First-principles data

An In atom (with a share of the trapped electrons; neighbours O at 2.13, 2.15, 2.24, 2.31 and 2.52 Å; nearest metal In at 2.87 Å; 5.05 Å from the defect) at interstitial H (charge -1; as a hydroxyl; nearest metals Ga at 2.4 Å, Ga at 2.4 Å, Zn at 2.6 Å, Zn at 3.1 Å and Zn at 3.1 Å) in a-InGaZnO₄ was studied in HSE06 ΔSCF on r²SCAN geometries (remark: not checked against measurements; a learned potential made the glass; metals trap two of the electrons, and in HSE06 such forms are almost never as stable as charge +1; includes a lasting rearrangement of the glass; without the cell's charged background, about 0.2 eV higher per unit of positive charge), where its core-level In 3d binding-energy shift (relative to its element's mean in the defect-free film) equals -0.22 eV.